DFT results

formula & space group & method & energy of formation [eV per atom] \\
\hline
SnGeS2Se2 & C2/m & rev-vdW-DF2 & -0.28 \\
Pb2Cd2SeS3 & I4/mmm & LDA & -0.52 \\